La₂Rh₂Si (#15)
functional: DFT-r2SCAN
elastic constant C46: 5.9 GPa

SrMgCuZn₂ (#44)
functional: DFT-r2SCAN
elastic constant C44: 30.4 GPa
elastic constant C55: 27.3 GPa
elastic constant C66: 24.5 GPa

VPt12Zn3 (P4/mmm)
functional: DFT-r2SCAN
elastic constant C11: 331 GPa
elastic constant C12: 196 GPa
elastic constant C13: 198 GPa
elastic constant C33: 321 GPa
elastic constant C44: 111 GPa
elastic constant C66: 114 GPa

MgZrIn (#38)
functional: DFT-r2SCAN
elastic constant C44: 59.3 GPa
elastic constant C55: 58.5 GPa
elastic constant C66: 75.9 GPa

Sc₂PdGe (#11)
functional: DFT-r2SCAN
elastic constant C46: 2.9 GPa

TiNb₂Mo₃ (#65)
functional: DFT-r2SCAN
elastic constant C11: 259 GPa
elastic constant C12: 204 GPa
elastic constant C13: 155 GPa
elastic constant C22: 257 GPa
elastic constant C23: 156 GPa
elastic constant C33: 314 GPa

ZnCr₂GeO₆ (#146)
functional: r²SCAN+U
elastic constant C15: -2.1 GPa

Sc₄C₂BiSb (#187)
functional: DFT-r2SCAN
elastic constant C11: 192 GPa
elastic constant C12: 68.5 GPa
elastic constant C13: 52.2 GPa
elastic constant C33: 183 GPa
elastic constant C44: 48.7 GPa

Sc₂Mg₂Cu (#139)
functional: DFT-r2SCAN
elastic constant C11: 106 GPa
elastic constant C12: 33.1 GPa
elastic constant C13: 47.1 GPa
elastic constant C33: 63.6 GPa
elastic constant C44: 56.5 GPa
elastic constant C66: 34.0 GPa

SrYAgS₃ (#11)
functional: DFT-r2SCAN
elastic constant C46: 2.9 GPa

Co₃NiAs₁₂ (#148)
functional: DFT-r2SCAN
elastic constant C11: 227 GPa
elastic constant C12: 59.8 GPa
elastic constant C13: 64.6 GPa
elastic constant C33: 225 GPa
elastic constant C44: 88.9 GPa
elastic constant C14: -9.0 GPa

Ga4BiAs3 (P-43m)
functional: r²SCAN+rVV10
elastic constant C11: 101 GPa
elastic constant C12: 45.9 GPa
elastic constant C44: 49.8 GPa

Sc5Sb4Te (I4/m)
functional: r²SCAN+rVV10
elastic constant C16: 19.3 GPa

Cr₆C₃N (#12)
functional: DFT-r2SCAN
elastic constant C46: 25.3 GPa

TiRhZn₂ (#59)
functional: DFT-r2SCAN
elastic constant C44: 73.3 GPa
elastic constant C55: 55.4 GPa
elastic constant C66: 63.7 GPa

NbVO₄ (#20)
functional: r²SCAN+U
remark: elastically unstable
elastic constant C44: 31.3 GPa
elastic constant C55: 29.9 GPa
elastic constant C66: -8.6 GPa

UO₂(O₂)·4H₂O (#15)
functional: r²SCAN+rVV10
elastic constant C44: 7.2 GPa
elastic constant C55: 23.5 GPa
elastic constant C66: 9.0 GPa
elastic constant C15: -16.2 GPa
elastic constant C25: -4.4 GPa
elastic constant C35: -17.0 GPa

Mg₂PtSi₂ (#12)
functional: DFT-r2SCAN
elastic constant C44: 26.0 GPa
elastic constant C55: 74.1 GPa
elastic constant C66: 31.3 GPa
elastic constant C15: 8.1 GPa
elastic constant C25: 13.2 GPa
elastic constant C35: 3.8 GPa

TiBi₂ (#70)
functional: DFT-r2SCAN
elastic constant C11: 124 GPa
elastic constant C12: 55.2 GPa
elastic constant C13: 45.6 GPa
elastic constant C22: 117 GPa
elastic constant C23: 57.4 GPa
elastic constant C33: 152 GPa

C12H10Cl2HgN2O4 (P-1)
functional: r²SCAN+rVV10
elastic constant C11: 24.5 GPa
elastic constant C12: 14.3 GPa
elastic constant C13: 12.0 GPa
elastic constant C22: 23.5 GPa
elastic constant C23: 19.4 GPa
elastic constant C33: 49.4 GPa

Gd₃CoNi (#12)
functional: DFT-r2SCAN
elastic constant C46: -0.2 GPa

V₃CoNi₂ (#123)
functional: DFT-r2SCAN
elastic constant C11: 358 GPa
elastic constant C12: 94.4 GPa
elastic constant C13: 152 GPa
elastic constant C33: 354 GPa
elastic constant C44: 132 GPa
elastic constant C66: 17.8 GPa

ScFeIr (Imma)
functional: DFT-r2SCAN
elastic constant C44: 96.9 GPa
elastic constant C55: 91.2 GPa
elastic constant C66: 60.7 GPa

Y₈C₃OSe₃ (#166)
functional: DFT-r2SCAN
elastic constant C11: 187 GPa
elastic constant C12: 56.3 GPa
elastic constant C13: 57.1 GPa
elastic constant C33: 167 GPa
elastic constant C44: 74.3 GPa
elastic constant C14: -18.5 GPa

HfIrAl (Cmcm)
functional: DFT-r2SCAN
elastic constant C44: 86.3 GPa
elastic constant C55: 120 GPa
elastic constant C66: 77.2 GPa

LaAuIn₄ (#63)
functional: DFT-r2SCAN
elastic constant C11: 106 GPa
elastic constant C12: 38.9 GPa
elastic constant C13: 60.7 GPa
elastic constant C22: 110 GPa
elastic constant C23: 43.1 GPa
elastic constant C33: 88.1 GPa

LaSc₂Ag₂ (#127)
functional: DFT-r2SCAN
elastic constant C11: 89.1 GPa
elastic constant C12: 62.3 GPa
elastic constant C13: 41.4 GPa
elastic constant C33: 117 GPa
elastic constant C44: 33.4 GPa
elastic constant C66: 16.0 GPa

Ba₃Al₂SnGe (#44)
functional: DFT-r2SCAN
elastic constant C11: 82.2 GPa
elastic constant C12: 15.1 GPa
elastic constant C13: 17.1 GPa
elastic constant C22: 62.1 GPa
elastic constant C23: 20.8 GPa
elastic constant C33: 62.1 GPa

LaY₇ (#225)
functional: DFT-r2SCAN
elastic constant C11: 51.6 GPa
elastic constant C12: 27.4 GPa
elastic constant C44: 32.6 GPa

Ba₃Al₂Bi₄ (#15)
functional: r²SCAN+rVV10
elastic constant C44: 12.7 GPa
elastic constant C55: 13.1 GPa
elastic constant C66: 16.5 GPa
elastic constant C15: -6.3 GPa
elastic constant C25: -5.2 GPa
elastic constant C35: 7.2 GPa

lithium erbium tetraphosphate (#15)
functional: DFT-r2SCAN
elastic constant C44: 23.2 GPa
elastic constant C55: 42.1 GPa
elastic constant C66: 37.2 GPa
elastic constant C15: 13.7 GPa
elastic constant C25: -1.9 GPa
elastic constant C35: 14.1 GPa

YTa₃O₉ (#1)
functional: DFT-r2SCAN
elastic constant C45: 3.5 GPa
elastic constant C46: 3.4 GPa
elastic constant C56: 1.1 GPa